| crystal | space group | system | theory | remark | result |
|---|---|---|---|---|---|
| YZnPO | R-3m | biaxially strained by +1.6% in the (10-10) plane | DFT (PBEsol) | - | total energy per atom referenced to zero strain 5.056 meV/atom; average of the two in-plane principal stresses (tension taken as positive) 3.168 GPa |
| ZnCd3Se4 | I-42m | -2.4% uniaxial deformation along [110] | PBE+D3(BJ) | - | total energy per atom referenced to zero strain 1.331 meV/atom; applied uniaxial stress (σ > 0 for tension) -0.780 GPa |
| 1T-HfS2 | - | biaxially strained by +1% in the (0001) plane | PET-OMat-S+D3(BJ) (machine-learned potential) | - | total energy per atom referenced to zero strain 2.184 meV/atom; average of the two in-plane principal stresses (tension taken as positive) 1.629 GPa |
| RuCoPdSi6 | I4mm | biaxially strained by +3.6% in the (110) plane | PET-OMat-S (machine-learned potential) | - | total energy per atom referenced to zero strain 18.23 meV/atom; average of the two in-plane principal stresses (tension taken as positive) 5.830 GPa |
| AlN | Fm-3m | -1% biaxial strain in the (001) plane | DFT (PBEsol) | - | total energy per atom referenced to zero strain 2.736 meV/atom; average of the two in-plane principal stresses (tension taken as positive) -5.463 GPa |
| InGa3P4 | R3m | -1.2% uniaxial deformation along [1-100] | PET-OMat-S (machine-learned potential) | - | total energy per atom referenced to zero strain 1.071 meV/atom; applied uniaxial stress (σ > 0 for tension) -1.297 GPa |
| GaNbO4 | Cmmm | under biaxial strain of +1.5% in the (001) plane, other dimensions fixed | PET-OMat-S+D3(BJ) (machine-learned potential) | - | total energy per atom referenced to zero strain 6.230 meV/atom; average of the two in-plane principal stresses (tension taken as positive) 5.633 GPa |
| In3GaN3As | P3m1 | applied [0001]–[11-20] shear of +3% | DFT (PBEsol) | - | total energy per atom referenced to zero strain 0.873 meV/atom; shear stress 0.643 GPa |
| Ga3NPAs | Cm | biaxially strained by -1% in the (001) plane | PET-MAD-S 1.6 (machine-learned potential) | - | total energy per atom referenced to zero strain 1.973 meV/atom; average of the two in-plane principal stresses (tension taken as positive) -1.821 GPa |
| Cd5Sn | R32 | biaxially strained by +2% in the (0001) plane | DFT (PBE) | doubtful | total energy per atom referenced to zero strain 4.048 meV/atom |
| ZnInAlO4 | Imma | -1.5% uniaxial deformation along [010] | DFT (PBEsol) | - | total energy per atom referenced to zero strain 1.564 meV/atom; applied uniaxial stress (σ > 0 for tension) -3.043 GPa |
| BiSbNb2Cl16 | C2 | +2% uniaxial strain along [010] | PBE+D3(BJ) | - | total energy per atom referenced to zero strain 0.246 meV/atom; applied uniaxial stress (σ > 0 for tension) 0.200 GPa |